DFT results

DFT (r2SCAN) gives CsVF6 (R-3m) an energy of formation of -3.1 eV per atom.
DFT (r2SCAN) predicts that SnIn7Mg4 (P-1, triclinic) has an energy of formation of -0.1 eV per atom.
r2SCAN+rVV10 predicts that C30H28S2 (P-1, triclinic) has an energy of formation of 0.0 eV per atom.
r2SCAN+U predicts that Fe3CrSb2P6O24 (R3, rhombohedral) has an energy of formation of -2.2 eV per atom.
DFT (r2SCAN) predicts that FeY3C4 (Immm, orthorhombic) has an energy of formation of -0.3 eV per atom.
DFT (r2SCAN) gives CuRh4Mn3 (Pmmm, orthorhombic) an energy of formation of -0.3 eV per atom.
r2SCAN+U predicts that NiCuNa2F6 (P2_1/c, monoclinic) has an energy of formation of -2.5 eV per atom.
DFT (r2SCAN) gives YCuGa (Pnma) an energy of formation of -0.6 eV per atom.
r2SCAN+rVV10 gives Cs3AsBr6 (P2_1/c, monoclinic) an energy of formation of -1.4 eV per atom.
DFT (r2SCAN) predicts that LaZn7 (Immm) has an energy of formation of -0.3 eV per atom.
DFT (r2SCAN) predicts that PuLaLi2O2Se2 (P4mm, tetragonal) has an energy of formation of -2.6 eV per atom.
DFT (r2SCAN) predicts that Eu5Ta4O15 (P-3m1) has an energy of formation of -3.3 eV per atom.
DFT (r2SCAN) predicts that MnV10 (C2/m, monoclinic) has an energy of formation of 0.0 eV per atom.
DFT (r2SCAN) predicts that RhPdSr2N2 (Pmmm, orthorhombic) has an energy of formation of -0.6 eV per atom.
DFT (r2SCAN) gives Mo4V3Ti4 (C2/m, monoclinic) an energy of formation of -0.1 eV per atom.
r2SCAN+rVV10 gives n-decane (C10H22) an energy of formation of -0.2 eV per atom.
DFT (r2SCAN) predicts that CuRaP2O7 (P-1, triclinic) has an energy of formation of -2.4 eV per atom.
DFT (r2SCAN) predicts that Ga12Ir6Ba (R-3m, rhombohedral) has an energy of formation of -0.5 eV per atom.
r2SCAN+rVV10 predicts that C20H42S2 (P-1, triclinic) has an energy of formation of -0.2 eV per atom.
DFT (r2SCAN) gives Be5Pd (F-43m, cubic) an energy of formation of -0.3 eV per atom.
DFT (r2SCAN) predicts that Pt2La7S2 (Imm2, orthorhombic) has an energy of formation of -1.3 eV per atom.
DFT (r2SCAN) predicts that Gd6Al2SiS14 (P3) has an energy of formation of -1.9 eV per atom.
DFT (r2SCAN) gives CrScB4 (Pbam, orthorhombic) an energy of formation of -0.7 eV per atom.
r2SCAN+rVV10 gives NpLaO2I2 (P4mm, tetragonal) an energy of formation of -2.9 eV per atom.
DFT (r2SCAN) predicts that BaNi2Sb2 (P21/m) has an energy of formation of -0.6 eV per atom.
DFT (r2SCAN) predicts that La2Pd15Au2 (R-3m) has an energy of formation of -0.4 eV per atom.
DFT (r2SCAN) predicts that NbHfC (Pmn2_1, orthorhombic) has an energy of formation of -0.6 eV per atom.
r2SCAN+rVV10 predicts that Cd2BrCl3 (Pm) has an energy of formation of -1.3 eV per atom.
DFT (r2SCAN) predicts that In8PtLa2 (P4/mmm, tetragonal) has an energy of formation of -0.6 eV per atom.
DFT (r2SCAN) gives Sc3O4I (Cmcm, orthorhombic) an energy of formation of -3.4 eV per atom.
DFT (r2SCAN) gives OsBaO5 (Imm2, orthorhombic) an energy of formation of -1.7 eV per atom.
DFT (r2SCAN) gives Ba2Be2O7B2 (P-6c2, hexagonal) an energy of formation of -3.0 eV per atom.